DFT results

At the rev-vdW-DF2 level, Sr4GeTeI2 (space group P2/m) (-3% uniaxial strain along [100]) shows an energy relative to the unstrained cell of 4.131 meV/atom and a uniaxial stress, positive in tension of -1.129 GPa. According to PBEsol, LiGaSnS4 (space group I-4) has a static permittivity of 8.7.